crystal & system & method & remark & principal ⁷⁵As hyperfine value (smallest in size) [MHz] & principal ⁷⁵As hyperfine value (middle in size) [MHz] & principal ⁷⁵As hyperfine value (largest in size) [MHz] \\
\hline
zinc-blende gallium arsenide & nitrogen–selenium defect pair (N_As–Se_As), charge 0, spin 1/2, about Cs symmetry, nucleus: As with 4 Ga at 2.44 to 2.50 Å, 2.5 Å from the atom with the most spin, mean of 2 alike & DFT-HSE06 & this charge is never the stable one; the cell is far too small for this state; rough, as it's sensitive to the k-mesh; the isotropic part lacks core polarization; in a test radical the isotropic part was over 25% off the all-electron value & 167 & 171 & 190 \\